Simulation summary

Ge8Bi2AsP3 (Pm) (on the lattice of Sn8Bi2AsP3) was studied in HSEsol+SOC, where its density of states within about 0.4 eV of the Fermi energy equals 0.272 states/eV per atom.
AmSb (americium antimonide) (R-3m) was studied in PBEsol+SOC, where its density of states within about 0.4 eV of the Fermi energy equals 2.019 states/eV per atom, its maximum local spin moment equals 5.950 μ_B and its magnitude of the largest atomic orbital magnetic moment equals 1.079 μ_B.